Computed values

K2VFCl4 (space group P4/mmm)
functional: PBEsol
average DOS within approximately ±0.4 eV of the Fermi level: 0.416 states/eV per atom
spin polarization near the Fermi level: 100 %
largest local spin magnetic moment μ_spin: 1.560 μB

SrLaPd2As2 (space group Imm2)
functional: HSE06
average DOS within approximately ±0.4 eV of the Fermi level: 0.237 states/eV per atom

SnGe4SSe4 (space group Cm), neutral Se vacancy (site 4 of 4), 30-atom cell
functional: PBEsol
average displacement of first-nearest-neighbor atoms away from the defect site: -0.386 Å
maximum displacement of a host atom from its unrelaxed position: 0.552 Å

Y7Sc7Te2Se12 (space group R3), far pair
functional: r2SCAN
average DOS within approximately ±0.4 eV of the Fermi level: 0.568 states/eV per atom

Y8GaAl2 (space group P-1), neutral Al vacancy, 33-atom cell
functional: BEEF-vdW
average DOS within approximately ±0.4 eV of the Fermi level: 1.188 states/eV per atom

V6Cr5Al (space group C2/m), Ti substituting for V (next to 1 Al, 7 Cr and 6 V), 1 in 12
functional: LDA
remark: doubtful: it includes the strain energy of another functional's geometry
ΔE_sub: 0.25 eV

LaAl2C2 (lanthanum aluminum carbide) (space group P-3m1)
functional: vdW-DF3-opt1
remark: doubtful: it includes the strain energy of another functional's geometry
formation energy: -0.35 eV/atom

Na3CrO4 (sodium chromium oxide) (space group I-42m), (100) surface, 10.0 Å thick film
functional: r2SCAN
workfunction: 3.26 eV

ordered Cs0.75Rb0.25Br (space group I4/mmm), neutral Br interstitial, 32-atom simulation cell, with respect to the elemental phases
functional: HSE06
remark: doubtful: it includes the strain energy of another functional's geometry
formation energy E_f: 1.01 eV

Ca6Sn2NS (space group Fm-3m)
functional: r2SCAN+rVV10
average DOS within approximately ±0.4 eV of the Fermi level: 0.469 states/eV per atom

Ag3AsSe4 (space group P-43m), Ge replacing As, site fraction 1/4
functional: PBEsol
average DOS within approximately ±0.4 eV of the Fermi level: 0.487 states/eV per atom

lithium zinc germanate (Li2ZnGeO4) (space group Pmn21)
functional: HISS
calculated E_gap: 6.02 eV

UWC2 (uranium tungsten carbide) (space group Pnma), (001) surface, 5.5 Å thick film
functional: r2SCAN+D3(BJ)
specific surface energy: 3.54 J/m²

D019 Ti3In, Cd replacing Ti, site fraction 1/18
functional: N12
ΔE_sub: 0.58 eV

In4Ga2Te3Se3 (space group Cm), sheet, 2 layers
functional: HSE06+D3
remark: doubtful
E_vac − E_VBM: 5.45 eV

V4MnIr5 (space group P4/mmm)
functional: r2SCAN
average DOS within approximately ±0.4 eV of the Fermi level: 0.859 states/eV per atom
spin polarization near the Fermi level: 5.10 %